DFT results

According to DFT (r2SCAN), a neutral Ti vacancy in HfTiMoNi in P4mm (32-atom cell, from the pure elements) has a formation energy of 3.3 eV.
According to r²SCAN+rVV10, a neutral Se vacancy in W2SSeTe2 in P3m1 (24-atom cell, from the pure elements) has a formation energy of 3.5 eV.
According to hybrid DFT (HSE06), a neutral S vacancy in In1 Mo3 S3 in P6_3/m, no. 176 (28-atom supercell, referenced to the pure elements) (remark: doubtful: it includes the strain energy of another functional's geometry) has a formation energy of 3.3 eV.
According to r²SCAN+rVV10, a neutral Ti vacancy in TiCo2Se3 in P21/m (24-atom cell, from the pure elements) has a formation energy of 3.8 eV.
At the r²SCAN+SOC level, a neutral Mg vacancy (8-fold site) in Al2 Mg3 Pd4 in P-3m1, no. 164 (36-atom supercell, referenced to the pure elements) (remark: doubtful: it includes the strain energy of another functional's geometry) shows a formation energy of 2.0 eV.
At the DFT (r2SCAN) level, a neutral Ir vacancy in Ag1 C1 Ca2 Ir1 in P4/mmm, no. 123 (30-atom supercell, referenced to the pure elements) shows a formation energy of 3.9 eV.
According to r²SCAN+D3(BJ), neutral antisite Se on the S sublattice (site 1 of 4) in Mo3 S4 Se2 Te2 W1 in P3m1, no. 156 (36-atom supercell, referenced to the pure elements) has a formation energy of 0.4 eV.
At the DFT (r2SCAN) level, a neutral Co vacancy in Ba2 Co1 S6 U1 in Fm-3m, no. 225 (40-atom supercell, referenced to the pure elements) (remark: doubtful: it includes the strain energy of another functional's geometry) shows a formation energy of 2.4 eV.
At the DFT (r2SCAN) level, a neutral Pt vacancy in RhPtPdSn in Pmmm (32-atom cell, from the pure elements) shows a formation energy of 1.3 eV.
At the DFT (r2SCAN) level, a neutral In vacancy (site 4 of 4) in As3 Ga1 In4 Sb2 in Cm, no. 8 (30-atom supercell, referenced to the pure elements) (remark: doubtful) shows a formation energy of 3.3 eV.
At the MACE-MPA-0+D3(BJ) (machine-learned potential) level, a neutral In vacancy (site 6 of 7) in Ga1 In7 S1 Se7 in Pm, no. 6 (32-atom supercell, referenced to the pure elements) shows a formation energy of 2.1 eV.
At the DFT (r2SCAN) level, a neutral native La interstitial in Ag2 Au10 La1 in P-1, no. 2 (26-atom supercell, referenced to the pure elements) shows a formation energy of 1.1 eV.
At the DFT (r2SCAN) level, a neutral Mg-on-Pd antisite (6-fold site) in MgZrPd in P31m (27-atom cell, from the pure elements) shows a formation energy of 2.5 eV.
According to optPBE-vdW, a neutral Ga-on-Mg antisite in MgLaCuGa in F-43m (32-atom cell, from the pure elements) (remark: doubtful: it includes the strain energy of another functional's geometry) has a formation energy of 0.1 eV.
According to MACE-MPA-0 (machine-learned potential), a neutral Sb interstitial in Zr5Sb3 in P63/mcm (48-atom cell, Sb-rich) has a formation energy of -0.8 eV.
According to PET-MAD-S 1.6 (machine-learned potential), a neutral native Rb interstitial in As2 Cu3 K1 Rb2 in R-3m, no. 166 (32-atom supercell, referenced to the pure elements) has a formation energy of 1.1 eV.
At the DFT (r2SCAN) level, a neutral native Ag interstitial in Ag6 Ca1 La2 in P6/mmm, no. 191 (27-atom supercell, referenced to the pure elements) shows a formation energy of 0.3 eV.
According to optPBE-vdW, a neutral Zr vacancy (next to 5 N and 2 O) in N5 O2 Zr5 in C2/m, no. 12 (36-atom supercell, referenced to the pure elements) (remark: doubtful: it includes the strain energy of another functional's geometry) has a formation energy of 6.8 eV.
At the BEEF-vdW level, a neutral Si vacancy (next to 1 Nb, 4 Si and 3 Ti) in Nb1 Si4 Ti1 in C2/m, no. 12 (36-atom supercell, referenced to the pure elements) (remark: doubtful: it includes the strain energy of another functional's geometry) shows a formation energy of 0.5 eV.
At the DFT (PBEsol) level, neutral Li in an interstitial position in Al1 As1 Ga4 P4 in I-4, no. 82 (30-atom supercell, referenced to the pure elements) shows a formation energy of 0.5 eV.
At the hybrid DFT (HSE06) level, neutral antisite Mg on the Pd sublattice (8-fold site) in In3 Mg2 Pd4 in P-3m1, no. 164 (36-atom supercell, referenced to the pure elements) (remark: doubtful: it includes the strain energy of another functional's geometry) shows a formation energy of 1.3 eV.
According to DFT (r2SCAN), a neutral V-on-Sc antisite in ScVF6 in Fm-3m (32-atom cell, from the pure elements) (remark: doubtful: the cells may be in different spin or electronic states, so their differences needn't come from the stated change) has a formation energy of 3.9 eV.
According to PET-OMat-S (machine-learned potential), neutral antisite Cu on the Rh sublattice (next to 1 Cu, 8 Hf and 5 Rh) in Cu1 Hf5 Rh4 in P4/mmm, no. 123 (40-atom supercell, referenced to the pure elements) has a formation energy of 1.5 eV.
At the TM level, a neutral Al vacancy in a sheet of NaAlP2Se6 (40-atom cell, from the pure elements) (remark: doubtful: it includes the strain energy of another functional's geometry) shows a formation energy of 5.0 eV.